DFT results

- free-standing HfO2 slab (parent phase: tetragonal P42/nmc, orientation: (101), cation layers: 6), indexed on a 3.6 × 3.6 × 5.2 Å cell, bare, doped with 2 N for O and 1 O vacancy per 45 Å² cell, dopants in the middle layers: one-shot HSE06 on r²SCAN+rVV10 orbitals and geometries (remark: not checked against measurements; the doped film is only metastable) solution energy with NH3 consumed and H2O released 2.667 eV per N
- a free-standing (001) film of 6 cation layers cut from polar orthorhombic (Pca21) ZrO2, polar axis c, 1×2 cell, with 2 × (OH⁻ added on the positive face and H⁺ added on the negative face), doped with 2 N for O and 1 O vacancy per 53 Å² cell, dopants in the middle layers: LDA on r²SCAN+rVV10 geometries (remark: not checked against measurements; the doped film is only metastable) solution energy with NH3 consumed and H2O released 3.019 eV per N
- freestanding Hf0.5Zr0.5O2 membrane with (100) faces and 6 cation layers, derived from the polar oIII polymorph (Pca2_1), polar axis c, Hf and Zr in alternate planes, 1×2 cell, bare, doped with 2 N for O and 1 O vacancy per 51 Å² cell, dopants in the second cation layer at the face with the lower vacuum level before doping: r²SCAN+rVV10 (remark: not checked against measurements) solution energy with NH3 consumed and H2O released 3.152 eV per N, vacuum-level shift on doping at the face where the level was initially higher minus that at the face where it was initially lower -0.20 eV